First-principles data

MgNi3F8 (R-3m)
functional: r2SCAN+U+rVV10
bulk modulus: 57 GPa

BaGaON (Pca21)
functional: r2SCAN
bulk modulus: 94 GPa

TiPt5P (P4/mmm)
functional: r2SCAN
bulk modulus: 240 GPa

BaRu2O6 (Pbam)
functional: r2SCAN
bulk modulus: 146 GPa